First-principles data

gas-phase reaction Ru(Me-amd)2(CO)2 + H2 → RuH(Me-amd)(CO)2 + HMe-amd, Me-amd: N,N'-dimethylacetamidinato by ωB97M(2)//PBE0-D3(BJ) (remark: not checked against measurements) -> molar enthalpy of reaction, Δ_rH_m, at 298 K 68.3 kJ/mol
amorphous InGaZnO4 of low density (4.75 g/cm³), O atom (bonded to 1 Ga and 2 Zn; 2.62 Å from the defect) at an O vacancy (charge +2; the missing O was bonded to 2 In and 2 Zn; nearest metals Zn at 1.9 Å, Zn at 2.3 Å, In at 2.3 Å, In at 3.0 Å and Zn at 3.3 Å) by LAK on r2SCAN geometries (remark: such values missed their lab check; a learned potential made the glass; the structure isn't a minimum in HSE06; includes a lasting rearrangement of the glass) -> oxygen-17 quadrupolar coupling C_Q 5.16 MHz
the gas-phase protolysis IrF6 + HI → IrF5I + HF by ωB97M-V//ωB97X-D3(BJ) (remark: this method missed its lab check on activation energies; strong spin-orbit coupling is left out) -> transition-state enthalpy at 298 K (relative to the separated reactants, quartet path, step 2 of 2) -24.0 kJ/mol
V_O defect in the interface region of a-HfO₂ on a-In₂O₃, 1.6 Å into the amorphous In2O3 from interface 2, total charge +1, reaction: H in the O vacancy → the vacancy + H on a nearby anion by DFT (r2SCAN) (remark: one path at one site in one model; may include a change elsewhere in the stack; the products have a lower arrangement; not checked against measurements) -> reverse activation energy 0.61 eV, reaction energy (negative = exothermic) 0.52 eV
initially clean monoclinic ZrO₂(1̄11) with 6.8 O per nm² each replaced by 2 Br, in-plane supercell area: 1.33 nm2 by r2SCAN+rVV10 (remark: a rebuilt layer, which a real surface needn't reach; from a provisional projection) -> average ICOHP of the intact Zr–O back bonds before surface modification (lifted surface Zr bonded to 4 added Br) -4.88 eV, mean post-modification ICOHP of the unbroken back bonds to oxygen for a lifted surface zirconium atom bonded to 4 of the added bromine atoms -5.70 eV
W2N (fcc metal with ordered N in half of its octahedral holes)(001) / fcc Rh(111) junction, stack order bottom → top, 5:15 coincidence-lattice match, strained by at most 1.5%, twist angle 4° between consecutive crystals' close-packed rows by RPBE (remark: the same calculation in r2SCAN missed its lab check; an idealized interface) -> work of adhesion of Rh on W₂N 3.40 J/m2
α-quartz SiO2(0001) with 9.7 geminal silanols per nm², ordered monolayer of the silanetriol C6H8O3Si (O-H* + R-Si(OH)3 → O-Si(OH)2R* + H2O, R = phenyl) by optB88-vdW on rev-vdW-DF2 geometries (remark: not checked against measurements; the silanes aren't cross-linked; a small difference, which magnifies errors; at one density or more, includes a rearrangement of the surface) -> incremental reaction energy per added molecule (3.25 → 4.87 nm⁻², negative if exothermic) -1.3 eV
diamond-cubic Ge, substitutional platinum, zero net charge by DFT (PBEsol) (remark: rough, as its electronic state depends on the k-points; the host's gap nearly or wholly closes in this functional; rough, as an atom is too loosely held to be harmonic; the force constants are rough) -> harmonic platinum–germanium stretch constant for the 4 closest germanium atoms 8.5 eV/Å²
clean (110) surface of RuAl, F atom (bonded to Al and Ru of the surface; one of 2 alike) of reacted CF3 (split into CF (on Ru) and 2 × F (on Al and Ru)), 1.00 nm⁻² coverage by r2SCAN ΔSCF on r2SCAN+rVV10 geometries (remark: its lab check passed, but had no case like this; other products may be lower) -> Fermi-referenced F 1s XPS binding energy calibrated to a single measured peak 684.30 eV
NiSi (space group Pnma), B trapped at a vacancy of Ni, B next to 4 Si and 1 Ni, including the vacancy's formation, B taken from α-rhombohedral B, removed Ni referred to the pure element by RPBE on rescaled r2SCAN geometries (remark: not checked against measurements) -> solution energy E_sol excluding zero-point energy 2.86 eV
the reaction CCHCO* → CHC* + CO* on Ir(111) precovered with 4.8 CH3C per nm², 1.03 nm² cell by rev-vdW-DF2 (remark: not checked against measurements) -> energy change of the surface reaction, each species adsorbed on its own -0.01 eV
stack of orthorhombic Hf0.5Zr0.5O2 between TiN(111) electrodes, the stack's interface 1 by DFT (PBEsol) (remark: one small model of the interface; the same calculation in HSE06 failed its lab check on electron barriers) -> hole barrier height from the Fermi level to the oxide VBM 3.49 eV
gas-phase dissociative electron attachment e⁻ + InMe(NH2)2 → InMe(NH2) + NH2⁻ by CCSD(T)//ωB97X-D3(BJ) (remark: not checked against measurements) -> reaction threshold energy from thermochemistry at 0 K 2.46 eV
Rh₂Sb (space group Pnma, no. 62), geometry optimized at the r²SCAN level, axis convention b < a < c by PBEsol + Boltzmann transport with a constant mean free path (remark: not checked against measurements) -> orbital magnetoresistance with the field perpendicular to the current (three-axis average, field × mean free path = 100 T nm) 1.8 %, orbital magnetoresistance with the field perpendicular to the current (three-axis average, field × mean free path = 1000 T nm) 52 %, longitudinal orbital magnetoresistance Δρ/ρ at Bℓ = 100 T nm, averaged over three axes 0.75 %, longitudinal orbital magnetoresistance Δρ/ρ at Bℓ = 1000 T nm, averaged over three axes 14 %
reaction Rh(C2H4)2(Cp)* → Rh(cyclo[CCHCHCHCH])(C2H4)2* + H* on Rh(111) precovered with 1.9 (Cp) per nm², periodic surface cell of 1.57 square nanometres by optB88-vdW//rev-vdW-DF2 (remark: the same calculation in rev-vdW-DF2 missed its lab check on clean surfaces' barriers) -> forward activation barrier from the adsorbed reactant 0.44 eV, transition-state destabilisation relative to the clean surface, both energies referenced to the gas (positive = less stable) 0.18 eV
partially F-substituted Si(100)-(2×1):H (one H per dimer atom, 6.8 H nm⁻² exchanged for F), in-plane supercell area: 1.18 nm2 by r2SCAN+rVV10 -> mean net atomic charge (Bader) before modification, surface Si that gains 1 added F neighbours 0.68 e, mean net atomic charge (Bader) after modification, surface Si with 1 added F neighbours 0.89 e, initial mean bond distance to back-bonded Si neighbors, intact bonds, for surface Si that takes up 1 added F 2.373 Å, average length of the unbroken Si–Si back bonds after surface modification, for surface Si atoms with 1 added F attached 2.377 Å
SiI₄ adsorbate on TiN(111) capped with a saturated NH layer in place of the next N layer, adsorbed without dissociation, 1.08/nm² by vdW-DF2 (remark: not checked against measurements; an idealized termination) -> adsorption energy (negative if bound) -0.95 eV
TaBr₄ on Al-terminated Al₃Ta(110) by rev-vdW-DF2 (remark: this method missed its lab check) -> adsorption energy E_ads (negative = bound) -3.42 eV, energy of formation from Ta(s), HBr(g) and H₂(g) -5.74 eV
β-Si₃N₄ (space group P6₃/m, no. 176), selenium substitutional on nitrogen, defect charge +1, N site with CN = 3, host d(N–Si) = 1.73–1.74 Å by DFT (r2SCAN) -> mean Bader charge per atom for 2 Si atoms lying 2.2 Å from the defect center 2.96 e, q_Bader(Si) for one atom 2.3 Å from the defect center 3.01 e, mean Bader charge per atom for 2 N atoms lying 2.7 Å from the defect center -2.29 e, mean Bader charge per atom for 2 N atoms lying 2.9 Å from the defect center -2.31 e, mean Bader charge per atom for 2 N atoms lying 3.0 Å from the defect center -2.31 e, q_Bader(N) for one atom 3.1 Å from the defect center -2.31 e
the gas-phase dissociation Pt(CO)3(PH3)⁺ → Pt(CO)2(PH3) + CO⁺ by ωB97M-V//ωB97X-D3(BJ) (remark: not checked against measurements) -> dissociation energy at 0 K 7.20 eV
cleavage of the Ge–O bond by HCl in water for the GeCl(OH)₂-OGeH₃ cluster model of GeO₂, reactants plus 3 explicit H2O, preformed etchant complex conc. 1 M, associative mechanism by PBE0-D3(BJ)/SMD//B3LYP-D4 (remark: this method missed its lab check; the change with temperature is unreliable) -> per-bond log10 TST rate (rate in s⁻¹) for 1 M preassociated etchant at T = 80 °C 6.2
a proton bound to O at the 180° domain wall on (100) in polar orthorhombic (Pca21) HfO2, with the tetragonal pattern reversed and the polar layers in register, charge +1, defect at (0.25, 0.75, 0.25) of the non-polar parent's cell, 3-fold O site, one defect per 51 Å² of wall by r2SCAN on r2SCAN+rVV10 geometries (remark: not checked against measurements; uncorrected for its images' field, which can attract the wall) -> energy of attraction between the defect and the domain wall (negative if they repel) 0.358 eV, unsigned energy difference of the defect between the two domains 0.003 eV
CdMg₃ (space group P6₃/mmc, no. 194), r2SCAN-optimized geometry by r2SCAN with spin–orbit coupling + Boltzmann transport with a constant mean free path (remark: the same calculation in r2SCAN missed its lab check) -> low-field ordinary Hall constant at 295 K for a field applied along the a direction (positive if hole-like) 1.86 ×10⁻¹⁰ m³/C, RH (ordinary, B → 0, B ∥ c, T = 295 K, negative if electron-like) 2.45 ×10⁻¹⁰ m³/C, orientationally averaged weak-field ordinary Hall coefficient at 295 K 2.06 ×10⁻¹⁰ m³/C
one excess Sn atom in hydrogenated a-SiN at 20 at.% H, Fermi level at the middle of the band gap by DD-PBE0 on r2SCAN geometries (remark: not checked against measurements; the glass is a bond-switching model; no lower charge was tried; the guest binds to a flaw of the glass in some cells) -> charge state with the lowest formation energy 0.00 e
Si₃Ge:As (P-4m2, 4.17% of Si sites, [As] = 1.5×10²¹ cm⁻³), ordered alloy, periodic array of neutral dopants, site beside 2 Si and 2 Ge, at the undoped r2SCAN lattice, site symmetry mm2, no spin-orbit coupling by LAK on r2SCAN geometries (remark: the same calculation in HSE06 missed its lab check; another form is close in energy, and other methods may prefer it) -> calculated bandgap shift of the undoped host with the same number of added electrons and a uniform compensating background 0.001 eV
initially bare Al(110), after adsorbing 4.4 O per nm², 0.90 nm² cell by r2SCAN+rVV10 (remark: a rebuilt layer, which a real surface needn't reach; from a provisional projection) -> ICOHP prior to modification, averaged over the intact Al–Al back bonds of a lifted surface Al that ends up bound to 1 added O -2.49 eV, ⟨ICOHP⟩ of intact backbonds to Al after modification (lifted surface Al bound to 1 added O) -1.60 eV
gaseous RuI2(CO)3, name: tricarbonyldiiodoruthenium by ωB97X-D3(BJ) -> Hirshfeld charge of the ruthenium atom 0.28 e, Hirshfeld (stockholder) charge of each I atom -0.21 e, algebraically smallest Hirshfeld charge of an individual carbon monoxide ligand 0.01 e, highest Hirshfeld charge on any carbonyl ligand 0.07 e
clean (110) surface of NiAl, Al atom (bonded to 2 C and Cl, and to Ni of the surface) of intact adsorbed AlMe2Cl, 1.08 nm⁻² coverage by RPBE ΔSCF on r2SCAN+rVV10 geometries (remark: not checked against measurements) -> ΔEB(Al 2p3/2) relative to Al bound to 2 C and Cl in gaseous Me2AlCl, after adding the work function Φ of the adsorbate-free surface -3.18 eV
self-standing TiO₂(010) film of 8 cationic layers derived from the bulk brookite structure, Miller indices referred to a 9.2 × 5.4 × 5.1 Å cell, clean surface by r2SCAN+rVV10 (remark: not checked against measurements; these methods wrongly put other TiO2 phases below rutile) -> energy above the bulk P42/mnm rutile phase 219.1 meV per cation, E_rel of the parent bulk (ref. bulk rutile, P42/mnm) -15.8 meV per cation
cleavage of the Ge–O bond by HF in water for the Ge(OH)₂F-OGe(OH)₃ cluster model of GeO₂, 3 additional explicit water molecules, 1 M etchant, associative mechanism by LC-ωPBE-D3(BJ)/SMD//B3LYP-D4 (remark: this method missed its lab check) -> Gibbs energy of activation at 25 °C taken as the largest increase from the reactants or any preceding minimum 24.7 kJ/mol, log10(k_Eyring/s⁻¹) per bond at 25 °C with 1 mol/L etchant 8.5
the aqueous cleavage of the Si-Ge bond of SiHF2-GeH3 (a cluster model of SiGe) by OH⁻, 3 further explicit waters, etchant at 1 mol/L, associative path by DLPNO-CCSD(T)/CBS//B3LYP-D4 plus ωB97M-V/SMD solvation (remark: this method missed its lab check; no saddle was found, so a constrained structure stands in for it) -> Gibbs energy of activation for TS1 measured from the separated reactants (Si-O formation and H transfer, 25 °C) 45.6 kJ/mol
Σ5 (310)[001] symmetric tilt grain boundary in bcc Ta by DFT (r2SCAN) (remark: not checked against measurements; may depend on the cell's size) -> work of separation per unit area 4.27 J/m2